formula; symmetry; system; experiment; theory; remark; result
Al3BN4; P-43m; +1.2% biaxial strain in the (001) plane; -; DFT (PBEsol); -; εs 10.0
NaTlSb2S4; C2/m; -; -; DFT (PBEsol); -; average distance from the S site to its 6 nearest neighbors 2.885 Å
cubic CsSnI3; Pm-3m; -; -; DFT (PBEsol); -; "Hill shear modulus 8.29 GPa; modulus of elasticity (Hill average) 21.58 GPa; elastic stiffness constant C11 44.93 GPa; elastic stiffness constant C12 4.81 GPa; elastic stiffness constant C44 4.14 GPa"
NiSnTa2O8; C2/m; -; -; PET-OMat-S (machine-learned potential); without LO-TO splitting; highest-frequency Γ mode without LO–TO splitting 908 cm⁻¹
GeSi2O6; C222; +1.5% biaxial strain in the (001) plane; -; DFT (PBEsol); -; volume 14.8 Å³/atom
WNb3; P4/mmm; +1.6% biaxial strain in the (100) plane; -; DFT (PBEsol); -; volume 17.1 Å³/atom
Au4InBi; R3; +3% uniaxial strain along [0001]; -; DFT (PBEsol); without LO-TO splitting; highest-frequency Γ mode without LO–TO splitting 183 cm⁻¹
Al3GaP4; P-43m; +1.6% biaxial strain in the (111) plane; -; DFT (PBEsol); -; mh* (harmonic average over directions) 0.303 m0
PdN6H12O4; C2/m; -; -; r2SCAN+rVV10; -; "cell parameter a 10.31 Å; ρ_calc 2.253 g/cm³; average nearest-neighbor distance ⟨dNN⟩ 1.119 Å; β angle of the conventional unit cell 113.1 degrees"
Zr3CN; R-3; +1.6% uniaxial strain along [0001], other dimensions held; -; r2SCAN+SOC; -; DOS near EF (about ±0.2 eV) 0.683 states/eV per atom
Sn2Sb2Se5; Cm; -; Sn2Sb2Se5 (phase not stated): formation enthalpy -0.3899 eV/atom (298 K, EMF); r2SCAN meta-GGA; -; enthalpy of formation -0.30 eV atom⁻¹
GeSiN2O; Cc; -; -; MACE-MPA-0 (machine-learned potential); -; enthalpy of formation -1.18 eV atom⁻¹
rhombohedral Sb; -; +2.4% biaxial strain in the (0001) plane, other dimensions held; -; DFT (PBEsol); -; "strain-induced change in total energy 12.98 meV per atom; half-trace of the in-plane stress tensor (compression negative) 2.811 GPa"
TaMo3S2Te6; P-6m2; -; -; r2SCAN+rVV10; -; calculated bandgap 0.00 eV
CsSrCl3; Cmcm; +0.75% biaxial strain in the (100) plane; -; SevenNet-l3i5+D3(BJ) (machine-learned potential); -; volume 34.3 Å³/atom
InGa2AlS6; R3; -; -; DFT (PBE); -; "ρ_calc 4.043 g/cm³; average nearest-neighbor distance ⟨dNN⟩ 2.421 Å; cell parameter a 6.289 Å; lattice parameter c 17.03 Å; average distance from the S site to its 4 nearest neighbors 2.526 Å"
Rb2TaNbS6; Fm-3m; on the lattice of K2TaNbS6; -; optB88-vdW; -; calculated bandgap 0.00 eV
InBSb2; R3m; -; -; r2SCAN meta-GGA; -; enthalpy of formation 0.36 eV atom⁻¹
MnFeSSe; -; two-dimensional crystal, +2.4% uniaxial strain in its plane, at right angles to a shortest lattice vector, other dimensions held; -; SevenNet-0 (machine-learned potential); -; "strain-induced change in total energy 1.647 meV per atom; σ2D (uniaxial, tensile positive) 0.693 N/m"
InAlPAs; R3m; +3% biaxial strain in the (0001) plane; -; r2SCAN meta-GGA; -; volume 25.3 Å³/atom
Cd3In; Immm; +1.6% uniaxial strain along [100]; -; PW91; -; calculated bandgap 0.00 eV
YSc2InN4; Pmm2; -1% biaxial strain in the (001) plane; -; DFT (PBEsol); -; "cell parameter a 3.237 Å; b-axis length 4.581 Å; lattice parameter c 6.564 Å; ρ_calc 5.965 g/cm³; average nearest-neighbor distance ⟨dNN⟩ 2.249 Å; min. Y–1NN distance 2.295 Å"
Sn4Se5S3; Cm; +1% uniaxial strain along [100]; -; DFT (PBE); doubtful; mh* (harmonic average over directions) 0.716 m0
WSeTe; P-6m2; +1% biaxial strain in the (0001) plane; -; rev-vdW-DF2; -; "cell parameter a 3.450 Å; lattice parameter c 27.10 Å; ρ_calc 9.283 g/cm³; average nearest-neighbor distance ⟨dNN⟩ 2.637 Å; min. Se–1NN distance 2.569 Å; largest Se–ligand distance in the first coordination shell 2.577 Å"
GeSi9; R3m; -; -; PET-OMAD-S (machine-learned potential); -; K0 86 GPa
Hf2W; Cmmm; -; -; DFT (PBEsol); -; calculated bandgap 0.00 eV
InAl3; P-6m2; -; -; WC; -; calculated bandgap 0.00 eV
YSc2GaN4; Cm; -; -; DFT (PBE); -; electron effective mass 0.31 m0
PtCu; I41/amd; -; PtCu (hongshiite, R-3m): density 15.75 g/cm³; DFT (PBE); -; "ρ_calc 15.34 g/cm³; average nearest-neighbor distance ⟨dNN⟩ 2.698 Å; cell parameter a 3.816 Å; lattice parameter c 7.689 Å; average distance from the Pt site to its 12 nearest neighbors 2.705 Å"
BAlN2; P-6m2; -; -; GW (G0W0@PBEsol); -; calculated smallest valence-to-conduction band gap at the same k-point 4.203 eV
ZrRuN2; R-3m; +3% uniaxial strain along [11-20], other dimensions held; -; optB88-vdW; -; "strain-induced change in total energy 15.55 meV per atom; tension-positive uniaxial stress 15.23 GPa"
TiCu; R-3m; -; -; r2SCAN meta-GGA; -; "DOS(EF) 1.102 states/eV per atom; average vF 3.887 10⁵ m/s"